1. C10H11NOS [No. 2]: r²SCAN+rVV10 number of electrons in occupied 2p states per C atom 2.8, centroid of the occupied C 2p PDOS (E_VBM = 0) -4.89 eV, number of electrons in occupied 1s states per H atom 0.7, centroid of the occupied H 1s PDOS (E_VBM = 0) -5.35 eV, number of electrons in occupied 2p states per O atom 4.7, centroid of the occupied O 2p PDOS (E_VBM = 0) -2.94 eV
2. K2P3 [No. 70]: r²SCAN+rVV10 number of electrons in occupied 3p states per K atom 6.0, centroid of the occupied K 3p PDOS (E_VBM = 0) -14.49 eV, number of electrons in occupied 3p states per P atom 3.8, centroid of the occupied P 3p PDOS (E_VBM = 0) -3.27 eV
3. La5Ni2Ag [No. 140]: r²SCAN number of electrons in occupied 4d states per Ag atom 9.7, occupied Ag 4d band centre relative to EF -5.00 eV
4. TaVWMo [No. 216]: r²SCAN number of electrons in occupied 5d states per Ta atom 4.0, occupied Ta 5d band centre relative to EF -2.07 eV, number of electrons in occupied 3d states per V atom 3.9, occupied V 3d band centre relative to EF -1.35 eV, number of electrons in occupied 5d states per W atom 4.9, occupied W 5d band centre relative to EF -2.27 eV
5. Sc5Rh2Ga5 [Immm]: r²SCAN number of electrons in occupied 4p states per Ga atom 2.5, occupied Ga 4p band centre relative to EF -2.77 eV
6. CaYMgAg [No. 99]: r²SCAN number of electrons in occupied 4d states per Y atom 2.4, occupied Y 4d band centre relative to EF -1.40 eV, number of electrons in occupied 4d states per Ag atom 9.8, occupied Ag 4d band centre relative to EF -5.11 eV
7. La3RhSn [No. 38]: r²SCAN number of electrons in occupied 5d states per La atom 2.1, occupied La 5d band centre relative to EF -1.83 eV, number of electrons in occupied 4f states per La atom 0.2, occupied La 4f band centre relative to EF -1.69 eV, number of electrons in occupied 4d states per Rh atom 8.2, occupied Rh 4d band centre relative to EF -2.90 eV
8. KAsF6 (potassium hexafluoroarsenate(V)) [No. 148]: r²SCAN number of electrons in occupied 2p states per F atom 5.6, centroid of the occupied F 2p PDOS (E_VBM = 0) -1.67 eV
9. Ba2Pd6ZnBi [No. 12]: r²SCAN number of electrons in occupied 6s states per Bi atom 1.7, occupied Bi 6s band centre relative to EF -11.56 eV, number of electrons in occupied 6p states per Bi atom 3.6, occupied Bi 6p band centre relative to EF -3.18 eV
10. Ba2La2Ge4O13 [C2/c]: r²SCAN number of electrons in occupied 5p states per Ba atom 5.9, centroid of the occupied Ba 5p PDOS (E_VBM = 0) -10.01 eV, number of electrons in occupied 5d states per La atom 1.1, centroid of the occupied La 5d PDOS (E_VBM = 0) -2.13 eV, number of electrons in occupied 4f states per La atom 0.2, centroid of the occupied La 4f PDOS (E_VBM = 0) -1.18 eV
11. ordered CaCuSb0.5P0.5 [No. 187]: r²SCAN number of electrons in occupied 3p states per P atom 4.7, occupied P 3p band centre relative to EF -3.79 eV
12. NiRhIrPt [P4mm]: r²SCAN number of electrons in occupied 3d states per Ni atom 8.7, occupied Ni 3d band centre relative to EF -2.03 eV, number of electrons in occupied 4d states per Rh atom 8.2, occupied Rh 4d band centre relative to EF -3.16 eV, number of electrons in occupied 5d states per Ir atom 7.8, occupied Ir 5d band centre relative to EF -3.80 eV
13. Ce2Rh6H [No. 225]: r²SCAN number of electrons in occupied 5d states per Ce atom 2.6, occupied Ce 5d band centre relative to EF -3.07 eV, number of electrons in occupied 4f states per Ce atom 1.0, occupied Ce 4f band centre relative to EF -1.70 eV, number of electrons in occupied 4d states per Rh atom 8.2, occupied Rh 4d band centre relative to EF -2.54 eV
14. Ti6BP2 [P-62m]: r²SCAN number of electrons in occupied 3d states per Ti atom 3.0, occupied Ti 3d band centre relative to EF -1.74 eV, number of electrons in occupied 2p states per B atom 2.8, occupied B 2p band centre relative to EF -2.54 eV, number of electrons in occupied 3p states per P atom 3.9, occupied P 3p band centre relative to EF -4.28 eV
15. BaPbHgO2I2 [No. 8]: r²SCAN+rVV10 number of electrons in occupied 5p states per Ba atom 5.9, centroid of the occupied Ba 5p PDOS (E_VBM = 0) -11.30 eV, number of electrons in occupied 6s states per Pb atom 1.9, centroid of the occupied Pb 6s PDOS (E_VBM = 0) -6.10 eV, number of electrons in occupied 6p states per Pb atom 1.1, centroid of the occupied Pb 6p PDOS (E_VBM = 0) -2.55 eV
16. C12H24CaCl2N6O7 [C2]: r²SCAN+rVV10 number of electrons in occupied 1s states per H atom 0.5, centroid of the occupied H 1s PDOS (E_VBM = 0) -6.69 eV, number of electrons in occupied 3p states per Cl atom 5.7, centroid of the occupied Cl 3p PDOS (E_VBM = 0) -1.68 eV
17. LaAgOS (lanthanum silver oxysulfide) [No. 54]: r²SCAN number of electrons in occupied 2p states per O atom 4.7, centroid of the occupied O 2p PDOS (E_VBM = 0) -2.42 eV, number of electrons in occupied 3p states per S atom 4.8, centroid of the occupied S 3p PDOS (E_VBM = 0) -2.03 eV
18. C3H11AlOSi [No. 15]: r²SCAN+rVV10 number of electrons in occupied 2p states per C atom 3.7, centroid of the occupied C 2p PDOS (E_VBM = 0) -3.07 eV, number of electrons in occupied 2p states per O atom 5.2, centroid of the occupied O 2p PDOS (E_VBM = 0) -3.81 eV
19. Y3Mg3PdCuZn [P-6]: r²SCAN number of electrons in occupied 4d states per Y atom 2.4, occupied Y 4d band centre relative to EF -1.66 eV, number of electrons in occupied 4d states per Pd atom 9.3, occupied Pd 4d band centre relative to EF -3.48 eV, number of electrons in occupied 3d states per Cu atom 9.8, occupied Cu 3d band centre relative to EF -3.12 eV
20. CaMgBi2 [I4/mmm]: r²SCAN+rVV10 number of electrons in occupied 6s states per Bi atom 1.9, occupied Bi 6s band centre relative to EF -10.87 eV, number of electrons in occupied 6p states per Bi atom 4.2, occupied Bi 6p band centre relative to EF -2.40 eV
21. Cu7Cd4As [No. 58]: r²SCAN number of electrons in occupied 3d states per Cu atom 9.8, occupied Cu 3d band centre relative to EF -3.19 eV, number of electrons in occupied 4d states per Cd atom 10, occupied Cd 4d band centre relative to EF -9.37 eV, number of electrons in occupied 4s states per As atom 1.8, occupied As 4s band centre relative to EF -11.88 eV
22. LiCm(CN2)2 [No. 11]: r²SCAN number of electrons in occupied 2p states per N atom 3.9, centroid of the occupied N 2p PDOS (E_VBM = 0) -3.33 eV
23. Gd5CoSb2 [No. 62]: r²SCAN+rVV10 number of electrons in occupied 5s states per Sb atom 1.5, occupied Sb 5s band centre relative to EF -9.82 eV, number of electrons in occupied 5p states per Sb atom 3.8, occupied Sb 5p band centre relative to EF -3.02 eV
24. Cu4Au4Zn [I4/mmm]: r²SCAN number of electrons in occupied 3d states per Cu atom 9.8, occupied Cu 3d band centre relative to EF -2.72 eV, number of electrons in occupied 5d states per Au atom 9.8, occupied Au 5d band centre relative to EF -4.91 eV, number of electrons in occupied 3d states per Zn atom 10, occupied Zn 3d band centre relative to EF -7.77 eV
25. hexagonal Rb3Bi: r²SCAN+rVV10 number of electrons in occupied 4p states per Rb atom 6.0, centroid of the occupied Rb 4p PDOS (E_VBM = 0) -12.34 eV, number of electrons in occupied 6s states per Bi atom 1.8, centroid of the occupied Bi 6s PDOS (E_VBM = 0) -8.97 eV, number of electrons in occupied 6p states per Bi atom 4.7, centroid of the occupied Bi 6p PDOS (E_VBM = 0) -0.37 eV
26. Rb2PtTe2 [Immm]: r²SCAN+rVV10 number of electrons in occupied 5p states per Te atom 4.7, centroid of the occupied Te 5p PDOS (E_VBM = 0) -2.18 eV
27. C13H12Cl2N4OS [No. 2]: r²SCAN+rVV10 number of electrons in occupied 2p states per C atom 2.7, centroid of the occupied C 2p PDOS (E_VBM = 0) -5.09 eV, number of electrons in occupied 1s states per H atom 0.7, centroid of the occupied H 1s PDOS (E_VBM = 0) -5.29 eV, number of electrons in occupied 2p states per O atom 4.7, centroid of the occupied O 2p PDOS (E_VBM = 0) -3.14 eV
28. ordered AgIn0.5Al0.5 [No. 12]: r²SCAN number of electrons in occupied 3p states per Al atom 2.3, occupied Al 3p band centre relative to EF -3.83 eV
29. Ti2CN [R-3m]: r²SCAN number of electrons in occupied 3d states per Ti atom 2.6, occupied Ti 3d band centre relative to EF -3.94 eV, number of electrons in occupied 2p states per C atom 3.4, occupied C 2p band centre relative to EF -3.75 eV, number of electrons in occupied 2p states per N atom 4.2, occupied N 2p band centre relative to EF -5.09 eV
30. Pd3Bi2As2 [No. 14]: r²SCAN number of electrons in occupied 4d states per Pd atom 9.2, occupied Pd 4d band centre relative to EF -3.67 eV, number of electrons in occupied 6s states per Bi atom 1.9, occupied Bi 6s band centre relative to EF -11.00 eV, number of electrons in occupied 6p states per Bi atom 3.0, occupied Bi 6p band centre relative to EF -3.18 eV
31. TaV2S6 [No. 2]: r²SCAN+rVV10 number of electrons in occupied 5d states per Ta atom 3.6, number of electrons in occupied 3d states per V atom 3.7, occupied V 3d band centre relative to EF -2.68 eV, number of electrons in occupied 3p states per S atom 4.5, occupied S 3p band centre relative to EF -3.45 eV
32. La2Zn17 [R-3m]: r²SCAN number of electrons in occupied 5d states per La atom 3.4, occupied La 5d band centre relative to EF -2.06 eV, number of electrons in occupied 4f states per La atom 0.2, occupied La 4f band centre relative to EF -1.56 eV, number of electrons in occupied 3d states per Zn atom 10, occupied Zn 3d band centre relative to EF -7.63 eV